HSE06 on r²SCAN geometries gives an In atom (neighbours O at 2.13, 2.13, 2.21, 2.21 and 2.26 Å; nearest metal Zn at 3.11 Å; 4.39 Å from the defect) at an O vacancy holding two H (charge +1; as H2; the missing O was bonded to 2 In and 1 Ga; nearest metals In at 2.1 Å, Ga at 2.3 Å, In at 3.0 Å, Ga at 3.7 Å and Ga at 3.8 Å) in InGaZnO4 in the amorphous phase (remark: a learned potential made the glass; it may ionize in a larger cell; this form is never the stable one in HSE06) a s contribution to the local spin moment in the PAW sphere of 0.002 electrons, a p-orbital spin population in the atom's PAW sphere of 0.000 electrons and a net spin of d character in the atom's projector augmented-wave sphere of 0.000 electrons.
r2SCAN meta-GGA predicts that V_O near the a-ZrO2/a-Al2O3 interface (site with 3 Al and 1 Zr neighbors in amorphous Al2O3, 2.0 Å away from interface 2) (remark: one site in one model; shallow levels aren't counted; includes a wider rearrangement of the stack; a lower structure may be missing) has an energetically favored charge state with the Fermi level at the top of the valence band of amorphous ZrO2 of 2 e and a q(E_F = E_CBM), a-ZrO2 of 0.00 e.
GGA-PBEsol gives the bcc Mo(110) / D019 Al3Y(0001) junction (bottom-up sequence, lattice matching 20:4 (surface cells), largest strain 2.4%, in-plane rotation of close-packed rows 24° per successive crystal) (remark: the same calculation in r2SCAN missed its lab check; an idealized interface) a work of adhesion between lower Mo and upper Al3Y of 3.42 J/m².
r²SCAN+rVV10//rev-vdW-DF2 gives the reaction BH2* → BH* + H* on Ru(10-15) (remark: the same calculation in rev-vdW-DF2 missed its lab check) an activation energy (E_a) relative to the adsorbed reactant state of 0.15 eV.